amorphous InGaZnO4 (cooled at 3 K/ps), O atom (neighbours Ga at 1.94 Å (which has 5 O), Zn at 2.00 Å (4 O), Zn at 2.00 Å (4 O), Ga at 2.05 Å (4 O); 2.39 Å from the defect) at interstitial H (charge -1; as H on metal; nearest metals Ga at 1.7 Å, Zn at 1.9 Å, Ga at 2.4 Å, Ga at 2.6 Å and Ga at 3.2 Å) by LAK on r2SCAN geometries (remark: such values missed their lab check; a learned potential made the glass; usually not the lowest form at this charge) → ¹⁷O QCC (C_Q) 1.86 MHz, asymmetry η_Q of the quadrupole coupling tensor 0.84
α-cristobalite SiO2(101) surface with 2.4 OSi(CH3)3 and 2.4 OH groups per nm², C atom (in C5H8O2; bonded to 3 H and C; one of 2 alike) of reacted acetylacetone (enol) (turned into C6H11O2 (with CH3 from the slab, on Si)), areal coverage of 0.61 per square nanometer by HSE06 ΔSCF on r2SCAN+rVV10 geometries (remark: not checked against measurements; one of several forms of this termination; other products may be lower) → C 1s binding energy shift relative to C bonded to 3 H and C in gas-phase Hacac (1.50 Å from its heavy neighbor) -1.54 eV
clean (010)-oriented NiSi surface (Pnma convention, b shorter than a and c), Cl atom (bonded to Si of the surface; one of 2 alike) of reacted Cl2 (split into 2 × Cl (on Si)), areal coverage of 0.89 per square nanometer by r2SCAN on r2SCAN+rVV10 geometries (remark: the thin slab distorts; the surface is metastable, as it has a lower form; other products may be lower) → Q_Bader of Cl (ground state) -0.76 e, Bader atomic charge q(Cl) in the core-hole final state, hole charge counted -0.08 e, gain in QTAIM electron population of the adsorbate due to the core hole (exaggerates the charge transfer) 0.34
gas-phase dissociative electron attachment e⁻ + Mg(NMe2)(OH) → Mg(OH)⁻ + NMe2 by r2SCAN-D4//ωB97X-D3(BJ) (remark: not checked against measurements) → thermochemical onset at 0 K 1.54 eV
RuCl2(CO)2(a) → RuCl2(CO)(a) + CO(a) on chlorine-precovered ruthenium (0001) at 5.9 Cl nm⁻², supercell area of 1.02 nm² by rev-vdW-DF2 (remark: this method missed its lab check on clean surfaces' barriers; the barrier may be too high, as the path starts above the reactants' lowest state; the saddle has no imaginary mode on a rigid slab; the barrier may be too low, as DFT didn't follow the whole path; an earlier saddle may be higher) → forward barrier E_a,fwd, referenced to the adsorbed reactant 1.09 eV, change in transition-state energy from the clean surface, with both energies relative to the gas 3.02 eV
wz-Al0.67Sc0.33N with a cation-site Ga concentration of 8.33%, (0001) thin film, in-plane biaxial strain -2%, one Al28Sc16Ga4N48 quasirandom supercell, homogeneous ferroelectric switching along the path through the planar h-BN-like configuration by DFT-LDA (remark: not checked against measurements) → ferroelectric switching barrier 347.0 meV per formula unit, total energy change on polarization reversal with the dopant configuration frozen 1.5 meV per formula unit
precursor complex for gas-phase conversion of MoO2Br2 and SiH(OSiH3)3 into MoH(O)2Br and SiBr(OSiH3)3, singlet; second reactant: a molecular model of a hydride; surface modeled: silica by PW6B95-D3(BJ)//ωB97X-D3(BJ) (remark: not checked against measurements) → H(298 K) − ΣH(free reactants, 298 K) -33.8 kJ mol⁻¹
cubic TaN by LAK (remark: not checked against measurements; the lattice has imaginary phonons at 295 K in one or more functionals) → combined area of the spin-up and spin-down Fermi surfaces 65.8 Å⁻², average Fermi velocity 11.6 ×10⁵ m/s, g(E_F), electronic density of states per atom at the Fermi level 0.380 states/(eV atom)
aminated monoclinic HfO2(001), with 3.8 bridging NH2 and 3.8 bridging OH per nm², band of the symmetric N-H stretch of NH2 bonded to two Hf (4 modes per cell), 1.1 nm² surface cell by r2SCAN+rVV10 → ⟨d⟩ of the stretching bonds 1.014 Å, bond-parallel Cartesian force constant k_∥ between the two bonded atoms 40.9 eV/Å²
W_In + H near the interface of amorphous HfO2 on amorphous In3GaZn2O8, depth in a-In3GaZn2O8 = 1.3 Å, relative to interface 1 by r2SCAN meta-GGA (remark: one site in one model; includes a wider rearrangement of the stack; its depth differs with its charge; not checked against measurements) → defect passivation energy, H2 molecule reference, mid-gap Fermi level of amorphous In3GaZn2O8 (negative = energy released) -1.25 eV
amorphous 1:1:4 indium-gallium-zinc oxide, O atom (bonded to 1 In, 1 Ga and 1 Zn at 1.86 to 2.14 Å), pristine, quenched model 4 by r2SCAN with semicore states (remark: such values missed their lab check; a learned potential made the glass) → ¹⁷O QCC (C_Q) 4.78 MHz
Y(EtCp)3 adsorbed on bare Cu(111), 0.67 intact molecules per nm² by r2SCAN+rVV10 → distortion energy of the surface on adsorption 0.05 eV, adsorbate contribution to the deformation energy 0.32 eV, interaction term of the adsorption energy, with adsorbate and surface in their deformed geometries -1.96 eV, nonlocal dispersion component of E_ads -1.10 eV
N dopant at the O site of amorphous In-Zn-O with cation ratio In:Zn = 1:1, parent site O, CN = 4: Zn 1.93 Å, In 2.11 Å, In 2.13 Å, In 2.62 Å, Fermi level: CBM, references: ½N2, ½O2 by DD-PBE0 (remark: a learned potential made the glass; not checked against measurements, and a related check on crystals missed; one site in one model) → E_f (q = +1) 5.57 eV, E_f (q = -1) 3.76 eV
alpha-Al2O3, C_O-N_O pair, charge +3, C1 symmetry, local vibrational mode: the highest of 2, shared by the defect's C and N by HSE06 at r2SCAN's lattice (remark: its lab check passed, but had no case like this) → vibrational frequency in the harmonic approximation 1537 cm-1
polar orthorhombic (Pca21) ZrO2 with Ta on 6.25% of the cation sites and N on 3.12% of the anion sites, stress-free, one quasi-random Zr30Ta2O62N2 cell, single domain, axis 1 the long one and 3 along the polarization as counted from fluorite by DFT-LDA (remark: not checked against measurements) → elastic stiffness coefficient c44 (Voigt notation) 87 GPa, elastic stiffness coefficient c55 (Voigt notation) 93 GPa, elastic stiffness coefficient c66 (Voigt notation) 130 GPa
reaction of Al(CH3CH(CH2)CH3)2* with TaBr5* to form Al(CH3CH(CH2)CH3)2Br* and TaBr4* on Al-terminated Al3Ta(110) by rev-vdW-DF2 (remark: this method missed its lab check; a lower minimum lies just before the saddle; the top lies below the separated reactants or products) → activation barrier from reactants adsorbed at infinite separation -0.08 eV
CH2C* → CHC* + H* on the Si-terminated C54-TiSi2(111) surface by RPBE//rev-vdW-DF2 → forward barrier E_a,fwd, referenced to the adsorbed reactant 1.28 eV
the gas-phase dissociative ionization e⁻ + BMe(NMe2) → BMe⁺ + NMe2 + 2 e⁻ by r2SCAN-D4//ωB97X-D3(BJ) (remark: not checked against measurements) → thermochemical onset at 0 K 12.69 eV
a Si dangling bond (backed by three C) with P in place of the Si near the interface of SiO2 on the polar faces of 4H-SiC (model 3), 0.7 Å into the 4H-SiC from interface 1, the Si face, (0001), of 4H-SiC against SiO2 by TASK (remark: one site in one model; one charge is only metastable; the same calculation in HSE06 missed its lab check) → defect level (+2/+1) above E_V of 4H-SiC -0.38 eV
gaseous SbCl2(OMe), name: dichloro(methoxo)antimony by ωB97M-V//ωB97X-D3(BJ) → Sb 5p contribution to the orbital occupied by the extra electron at the optimized anion geometry 77 %, Cl 3p contribution to the orbital occupied by the extra electron at the optimized anion geometry 16 %, root-mean-square radius of the excess electron's orbital at the optimized anion geometry 1.9 Å
process e⁻ + Ta(SH)3 → Ta(SH)2 + SH⁻ (dissociative attachment, gas phase) by ωB97M-V//ωB97X-D3(BJ) (remark: not checked against measurements; a ground state's spin is unsure; the neutral has a lower form) → thermochemical onset at 0 K 1.51 eV
the reactant complex of the gas-phase abstraction RuCl2(CO)3 + SiH3 → RuCl(CO)3 + SiH3Cl, doublet by PBE0-D3(BJ)//ωB97X-D3(BJ) (remark: not checked against measurements) → H(298 K) − ΣH(free reactants, 298 K) -98.7 kJ mol⁻¹
(100) CoSi surface (space group P213), outer planes as cut: Si/Co/Co/Si at depths of 0.0/0.1/1.3/1.4 Å by r2SCAN+rVV10//rev-vdW-DF2 (remark: not checked against measurements) → E_vac − E_F 4.84 eV [measured: CoSi (P213): work function = 4.87 eV (polycrystal)]
benzaldehyde adsorbed on bare Cu2O(111), 0.81 intact molecules per nm² by r2SCAN+rVV10 → adsorption energy (negative if bound) -1.70 eV
GaAs (space group F-43m), Tl solute atom at an Ga lattice site, coherent TB on (111),, rotation twin, charge state 0, relative to the same site in the bulk by r2SCAN (VASP) (remark: not checked against measurements) → site energy E_site in hexagonal (ABA) stacking at a distance of 1.2 Å from the central plane of the fault in the anion-face direction -0.035 eV, site energy at 2.0 Å from the fault center toward the cation face (cubic stacking) -0.005 eV, relative defect energy ΔE at a cubic (k) site 4.5 Å from the fault mid-plane towards the anion-polar face 0.004 eV, site energy at 5.3 Å from the fault center toward the cation face (cubic stacking) 0.000 eV
an isolated pair of neutral Li and Ag atoms, lowest electronic state found, positive if the Ag end is positive by scalar-relativistic r2SCAN → net electric dipole at a pair distance of 0.1 Å -0.03 D, net electric dipole at a pair distance of 0.125 Å -0.03 D, net electric dipole at a pair distance of 0.15 Å -0.04 D, net electric dipole at a pair distance of 0.2 Å -0.01 D, net electric dipole at a pair distance of 0.25 Å -1.54 D, net electric dipole at a pair distance of 0.3 Å -1.68 D
gaseous BFCl⁻, singlet, anion of: chlorofluoroboron by ωB97X-D3(BJ) → B partial atomic charge (Hirshfeld) -0.32 e, F partial atomic charge (Hirshfeld) -0.23 e, Cl partial atomic charge (Hirshfeld) -0.45 e
hydrogen interstitial close to the amorphous Hf0.5Zr0.5O2/amorphous SiO2 interface, 1.3 Å from interface 1 in a-SiO2, bonded to 1 O for q = +1 and to 1 Si for q = -1, E_F at the VBM of a-Hf0.5Zr0.5O2, relative to H2 molecules by HISS (remark: one site in one model; not checked against measurements) → E_f (q = +1) -3.92 eV
nitrogen-on-oxygen substitutional defect in In2O3 (amorphous), O site, originally CN = 3 with r(O–In) = 2.02, 2.10, 2.16 Å by r2SCAN meta-GGA (remark: a learned potential made the glass; not checked against measurements, and a related check on crystals missed; a single hole may be bound too weakly; one site in one model; in a larger cell the conduction band may take its electrons) → effective correlation energy U 0.71 eV
baddeleyite (ZrO2), Al_Zr, total magnetic moment 1 μB for q = 0 and 0 μB for q = -1 by HSE06 + one-dimensional multiphonon theory (remark: the same atoms are lower as another defect; the host also self-traps holes; from an extrapolated curve; near or past the s-wave limit, so it only shows fast capture; such values missed their lab check badly, and real capture can be far faster) → hole capture cross-section σ_p at room temperature via direct multiphonon emission, defect charge q = -1 before capture 5.4e-13 cm², hole capture cross-section σ_p at 150 K via direct multiphonon emission, defect charge q = -1 before capture 1.1e-12 cm², hole capture cross-section σ_p at 450 K via direct multiphonon emission, defect charge q = -1 before capture 3.4e-13 cm², direct multiphonon rate coefficient for hole capture at room temperature into the defect with initial charge q = -1 3.4e-06 cm³/s, apparent activation energy E_σ for hole capture at charge -1, from the cross-section near 300 K -0.03 eV
beta-Si3N4, H_i, spin state with total moment 0 μB for defect charge +1 and 1 μB for defect charge 0, metastable form of the defect at charge +1 by HSE06 hybrid DFT (remark: a lower electronic state was found; one charge is never the lowest (negative U); such values missed their lab check) → Franck–Condon shift d_FC in charge state +1, from the geometry of charge state 0 4.31 eV
reaction Ni(Cp)* → Ni(cyclo[CCHCHCHCH])* + H* on Ni(111) by optB88-vdW//rev-vdW-DF2 (remark: the same calculation in rev-vdW-DF2 missed its lab check; the barrier may be too low, as DFT didn't follow the whole path) → forward barrier E_a,fwd, referenced to the adsorbed reactant 0.74 eV